{"compound": "the gas-phase dissociative electron attachment e⁻ + HfMeF3 → HfMeF2 + F⁻", "method": "ωB97M-V//ωB97X-D3(BJ)", "remark": "not checked against measurements", "reaction threshold energy from thermochemistry at 0 K [eV]": 3.79}
{"compound": "H2O + Si(OH)3(OSi(OH)3) → 2 Si(OH)4 (aqueous)", "system": "in pure water, 1 M undissociated molecules, continuum solvation only", "method": "ωB97M-V/C-PCM//B3LYP-D4", "remark": "checked against only a few measurements", "free-energy change ΔG from reactants to products at 25 °C [kJ/mol]": 1.0}
{"compound": "clean Cu(111)", "system": "reaction HfCp(NMe2)3 → C11H22HfN3* + H* (by C-H scission; HfCp(NMe2)3 = (cyclopentadienyl)tris(dimethylamido)hafnium) at a full inhibitor layer of diethyl sulfide (bound by Et2S → C4H9S* + ½ H2; 2.7 per nm²), 1.48 nm² surface unit cell", "method": "r2SCAN+rVV10", "remark": "not checked against measurements; an unconfirmed saddle", "saddle-point energy relative to the isolated reactants [eV]": 0.69, "Ea from the adsorbed state [eV]": 1.43, "increase in TS energy caused by the inhibitor, relative to the uninhibited surface, each at its best site [eV]": 1.34}
{"compound": "PH3 adsorbed on Cl-terminated Si(111), with one Cl on each top Si atom", "system": "intact molecule, surface coverage 0.87 nm^-2", "method": "ωB97M-V//r2SCAN+rVV10", "remark": "not checked against measurements", "binding energy to the surface (negative if bound) [eV]": -0.16}
{"compound": "GaN", "system": "hydrogen-lithium pair (H_i–Li_Ga), M_tot = 2 μ_B at q = +1, M_tot = 1 μ_B at q = 0", "method": "HSE06", "remark": "such values missed their lab check", "effective phonon frequency ħΩ for charge state +1 in the +1/0 configuration coordinate diagram [meV]": 32, "relaxation energy in charge state 0, from the equilibrium geometry of charge state +1 [eV]": 0.63, "SHR in charge state 0, from the geometry of charge state +1": 15, "effective phonon frequency ħΩ for charge state 0 in the +1/0 configuration coordinate diagram [meV]": 36}
{"compound": "α-Al2O3", "space_group": "R-3c", "system": "P on O's site, charge 0, spin 1/2, about C2 symmetry, nucleus: O with 4 Al at 1.85 to 1.95 Å, 2.95 Å from the atom with the most spin, mean of 2 alike", "method": "r2SCAN on HSE06 geometries", "remark": "in a test radical the isotropic part was over 25% off the all-electron value", "isotropic hyperfine parameter a for ¹⁷O [MHz]": -8.37, "¹⁷O anisotropic hfi parameter (A∥ − a)/2 [MHz]": -2.57}
{"compound": "gas-phase dissociative ionization e⁻ + Al(OMe) → Al⁺ + OCH3 + 2 e⁻", "method": "PBE0-D3(BJ)//ωB97X-D3(BJ)", "remark": "not checked against measurements", "reaction threshold energy from thermochemistry at 0 K [eV]": 10.87}
{"compound": "(111) surface of iridium with 25% of its fcc hollows occupied by oxygen in a 2×2 superstructure", "system": "Cl atom (bonded to Zr; one of 2 alike) of intact adsorbed ZrCl4, areal coverage of 0.98 per square nanometer", "method": "PBEsol ΔSCF on r2SCAN+rVV10 geometries", "remark": "its lab check passed, but had no case like this", "Cl 2p3/2 core-electron binding energy (CEBE) from EF on a scale anchored to one measured line [eV]": 197.93}
{"compound": "cyclo[C(CH(CH3)2)CH2CH2CH(CH3)CHCH](ads) on Ru(10-15)", "method": "optB88-vdW//rev-vdW-DF2", "remark": "the same calculation in rev-vdW-DF2 missed its lab check", "ΔEf [CH4(g)/H2(g) reference] [eV]": 5.22}
{"compound": "monoclinic HfO2", "space_group": "P21/c", "system": "hafnium-site yttrium (Y_Hf), M_tot = 2 μ_B at q = +1, M_tot = 1 μ_B at q = 0", "method": "HISS", "remark": "the same atoms are lower as another defect; the host itself traps this carrier about as well; this method missed its lab check", "transition level ε(+/0) measured from the VBM [eV]": 0.77, "transition level ε(+/0) measured down from the CBM [eV]": 5.81}
{"compound": "perovskite SrTiO3 with 1 In and 1 Nb both substituting for Ti per 4 formula units", "system": "zero-stress geometry in P1, lowest-energy atomic arrangement found, axes chosen so that apc ≤ bpc ≤ cpc", "method": "LDA", "remark": "the same calculation in PBEsol on the r2SCAN+rVV10 structure missed its lab check", "optical dielectric constant ε_opt (E ∥ a)": 5.36, "bb component of the electronic dielectric tensor": 5.39, "clamped-ion dielectric constant in the c direction": 5.37}
{"compound": "bare Co(0001)", "system": "reaction Hacac → C5H7O2* + H* (by C-H scission; Hacac = acetylacetone (enol)), 0.84 nm² cell", "method": "RPBE//r2SCAN+rVV10", "remark": "not checked against measurements", "energy change from isolated reactants to adsorbed products, surface annealed [eV]": 0.62}